At the r²SCAN+rVV10 level, In4SnTe7 (Pmn21) (remark: with most of the surface rearranged) shows an equilibrium crystal shape (ECS) flatness of 1.04 and a mean specific surface energy of the Wulff polyhedron of 0.36 J m-2.
At the r²SCAN level, rhombohedral IrBi₆O₁₂ (R-3, rhombohedral) shows an equilibrium crystal shape (ECS) flatness of 1, a percentage area of the main crystallographic form in the equilibrium habit of 74 % and an energy of formation of a 5 nm nanocrystal of -1.130 eV atom⁻¹.
At the r²SCAN+rVV10 level, orthorhombic Ge₂Te₂Se (Fdd2, orthorhombic) shows an equilibrium crystal shape (ECS) flatness of 1.321.
According to r²SCAN+rVV10, rhombohedral BiAlCdTe (R3m, rhombohedral) has an equilibrium crystal shape (ECS) flatness of 1.
At the r²SCAN+rVV10 level, orthorhombic CdSiN₂ (Pna2₁, orthorhombic) shows an equilibrium crystal shape (ECS) flatness of 1.061 and a mean specific surface energy of the Wulff polyhedron of 2.27 J m-2.
At the r²SCAN+rVV10 level, orthorhombic Cd₃TeS₂ (Fdd2, orthorhombic) shows an equilibrium crystal shape (ECS) flatness of 1.066.
At the r²SCAN+rVV10 level, orthorhombic Ag₂GeSe₂S (Cmc2₁, orthorhombic) shows an equilibrium crystal shape (ECS) flatness of 1.415, a percentage area of the main crystallographic form in the equilibrium habit of 38 % and a mean specific surface energy of the Wulff polyhedron of 0.34 J m-2.
At the r²SCAN level, monoclinic IrPdO₄ (P2/m, monoclinic) shows an equilibrium crystal shape (ECS) flatness of 1.39, a percentage area of the main crystallographic form in the equilibrium habit of 35 %, a mean specific surface energy of the Wulff polyhedron of 1.335 J m-2 and an energy of formation of a 5 nm nanocrystal of -0.597 eV atom⁻¹.
According to r²SCAN, MnSn4Se5 (I4) has an equilibrium crystal shape (ECS) flatness of 1 and a mean specific surface energy of the Wulff polyhedron of 0.19 J m-2.
At the r²SCAN+rVV10 level, orthorhombic Ag₂GeS₃ (Cmc2₁, orthorhombic) shows an equilibrium crystal shape (ECS) flatness of 1.347, a percentage area of the main crystallographic form in the equilibrium habit of 36 % and a mean specific surface energy of the Wulff polyhedron of 0.41 J m-2.
At the r²SCAN level, triclinic Ni₆O₇ (P-1, triclinic) shows an equilibrium crystal shape (ECS) flatness of 1.107, a percentage area of the main crystallographic form in the equilibrium habit of 36 % and a Wulff crystal sphericity of 0.82.
At the r²SCAN+rVV10 level, 4H-ZnS shows an equilibrium crystal shape (ECS) flatness of 1, a mean specific surface energy of the Wulff polyhedron of 0.77 J m-2 and an energy of formation of a 5 nm nanocrystal of -0.850 eV atom⁻¹.
At the r²SCAN level, orthorhombic TaCsB₂O₆ (Pmn2₁, orthorhombic) shows an equilibrium crystal shape (ECS) flatness of 2.41 and a mean specific surface energy of the Wulff polyhedron of 0.76 J m-2.
According to r²SCAN+rVV10, orthorhombic Zn₃Te₂Se (Imm2, orthorhombic) has an equilibrium crystal shape (ECS) flatness of 1.05.
At the r²SCAN+rVV10 level, Li2Ba5W3O15 (P63mc) (remark: with most of the surface rearranged) shows an equilibrium crystal shape (ECS) flatness of 1.091, a percentage area of the main crystallographic form in the equilibrium habit of 38 %, a mean specific surface energy of the Wulff polyhedron of 0.85 J m-2, an energy of formation of a 5 nm nanocrystal of -2.818 eV atom⁻¹ and a Wulff crystal sphericity of 0.86.
At the r²SCAN+rVV10 level, orthorhombic CdCu₂SiSe₄ (Pmn2₁, orthorhombic) shows an equilibrium crystal shape (ECS) flatness of 1.44, a percentage area of the main crystallographic form in the equilibrium habit of 42 %, a mean specific surface energy of the Wulff polyhedron of 0.451 J m-2 and an energy of formation of a 5 nm nanocrystal of -0.371 eV atom⁻¹.
At the r²SCAN+rVV10 level, tetragonal SnBa₄S₅ (I4, tetragonal) shows an equilibrium crystal shape (ECS) flatness of 1, a mean specific surface energy of the Wulff polyhedron of 0.439 J m-2 and an energy of formation of a 5 nm nanocrystal of -1.919 eV atom⁻¹.
According to r²SCAN+rVV10, monoclinic NaRbTe₅ (Cm, monoclinic) has an equilibrium crystal shape (ECS) flatness of 1.06.
According to r²SCAN, monoclinic Nb₂ZrZnO₈ (P2, monoclinic) has an equilibrium crystal shape (ECS) flatness of 1.04 and a Wulff crystal sphericity of 0.933.
At the r²SCAN level, orthorhombic V₃KO₇ (Pmmn, orthorhombic) shows an equilibrium crystal shape (ECS) flatness of 3.3, an elongation of the Wulff polyhedron of 1.15 and a Wulff crystal sphericity of 0.73.
At the r²SCAN+rVV10 level, monoclinic Ti₂Si₂O₇ (C2/m, monoclinic) shows an equilibrium crystal shape (ECS) flatness of 1.27.
At the r²SCAN+rVV10 level, orthorhombic Cd₂HgSe₂S (Cmc2₁, orthorhombic) shows an equilibrium crystal shape (ECS) flatness of 1.023, a percentage area of the main crystallographic form in the equilibrium habit of 28 %, a mean specific surface energy of the Wulff polyhedron of 0.44 J m-2 and an energy of formation of a 5 nm nanocrystal of -0.462 eV atom⁻¹.
At the r²SCAN+rVV10 level, monoclinic CdAg₂SiSe₂S₂ (C2, monoclinic) shows an equilibrium crystal shape (ECS) flatness of 1.3 and a mean specific surface energy of the Wulff polyhedron of 0.53 J m-2.